Calculations on isolated Sn(ads) at step B (triangular microfacet) of Ir(111) with r2SCAN+rVV10 (remark: this method missed its lab check on barriers; the program warned about an electronic state) yield a terrace hopping barrier, upper terrace of 0.155 eV, a diffusion barrier for hopping along the lower step edge of 0.463 eV, an activation energy for hopping down over the step edge, starting at the upper edge of 0.422 eV and a ΔE_ES for the hopping mechanism, E_TS(descent) − E_TS(terrace) of 0.198 eV.
With r2SCAN+rVV10, we obtain for SiBr4 adsorbed on bare monoclinic HfO2(-111) (coverage 0.76 per nm², intact) (remark: not checked against measurements; at best metastable, as a reacted form is lower in r2SCAN+rVV10; a bond of the surface opens) an E_ads (negative for stable adsorption) of -1.35 eV.
Calculations on atomic H adlayer on Rh(100) (1.16 nm² cell) with rev-vdW-DF2 yield an E_form per adsorbate (mean, 16.3 nm⁻², H2(g) reference) of -0.47 eV, an E_form per adsorbate (mean, 21.5 nm⁻², H2(g) reference) of -0.43 eV and an E_form per adsorbate (mean, 23.2 nm⁻², H2(g) reference) of -0.41 eV.
Calculations on the product complex for the gas-phase abstraction reaction MoOCl3 + SiCl3 → MoOCl2 + SiCl4 (triplet) with PBE0-D3(BJ)//ωB97X-D3(BJ) (remark: not checked against measurements) yield a H_rel (298 K, separated reactants as zero) of -134.1 kJ/mol.
Calculations on rhenium interstitial in amorphous WSi2 (relaxed from the largest voids, mean over sites) with RPBE on r2SCAN geometries (remark: not checked against measurements; a learned potential made the glass) yield a solution energy referenced to bulk Re of -0.51 eV.
With HISS + one-dimensional multiphonon theory with HSE06 coupling, we obtain for the Ag_Ge defect in rutile GeO2 (space group P42/mnm, no. 136) (net spin 1 μB at charge 0 and 2 μB at charge -1) (remark: from an extrapolated curve; other routes probably dominate; depends on where the coupling is taken; such values missed their lab check badly, and real capture can be far faster) a hole capture cross-section σ_p at 300 K via direct multiphonon emission, defect charge q = -1 before capture of 1.8e-19 cm².
With RPBE at r2SCAN's lattice, we obtain for C on Si's site next to C on Si's site in 4H-SiC (space group P63mc) (4H polytype, charge +1, C1 symmetry, local vibrational mode: the 3rd highest of 5, mostly of atoms other than the defect's C and C, in a phonon gap) (remark: its lab check passed, but had no case like this) a harmonic frequency ω of 709 cm^-1.
With optB88-vdW//rev-vdW-DF2, we obtain for SiH3SiH2 on Si-terminated TaSi2(10-12) with 11.8 preadsorbed Si atoms per nm² (1.53 nm² cell) (remark: the same calculation in rev-vdW-DF2 missed its lab check on clean surfaces; the clean surface was searched harder than the layer) a change in adsorption energy relative to the clean surface (positive = weaker binding) of 0.01 eV.
Calculations on C_O–V_O in monoclinic Ga2O3 (on the O site with 4 Ga neighbours at a mean 2.01 Å and the O site with 3 Ga neighbours at a mean 1.87 Å, net spin 1 μB at charge -1 and 0 μB at charge -2, in a metastable form at charge -1) with HISS (remark: one charge is never the lowest (negative U); the host also self-traps holes; such values missed their lab check) yield an emission FWHM at 0 K for hole capture in charge state -2 of 0.52 eV.
With r2SCAN+rVV10 on rev-vdW-DF2 geometries, we obtain for an ordered monolayer of the phosphonic acid C6H2F5O3P (R-PO(OH)2 → RPO3H* + H*, R = pentafluorophenyl, H* on a surface anion) on bare AlN(10-10) surface (remark: not checked against measurements; a small difference, which magnifies errors; at one density or more, protons moved, so the layer isn't quite the equation's product) a grafting energy per additional molecule between grafting densities of 2.59 and 3.24 nm⁻² (negative = favourable) of -8.3 eV.
Calculations on NH2 adsorbed on Al/Cu-terminated η2-CuAl(001) (axes b < c < a) with rev-vdW-DF2 yield a q_ads (Bader) of -0.86 e, a Δφ on adsorption at 1.23 nm² per adsorbate of -0.28 eV and a highest harmonic wavenumber of the adsorbate of 3378 cm^-1.
With r²SCAN, we obtain for a Zn atom (bonded to 4 O; 2.34 Å from the defect) at an O vacancy (charge +2; the missing O was bonded to 1 In and 3 Zn; nearest metals Zn at 2.1 Å, Zn at 2.3 Å, In at 2.6 Å, Zn at 2.9 Å and Zn at 2.9 Å) in a-InZnO (In:Zn = 1:2) (remark: not checked against measurements; a learned potential made the glass; without the cell's charged background, about 0.2 eV higher per unit of positive charge; with the core hole its sign may differ) an initial-state chemical shift of the Zn 1s binding energy from its mean in the defect-free film of 0.42 eV and an initial-state zinc 1s core-electron binding energy minus that of the same atom without the defect of 0.32 eV.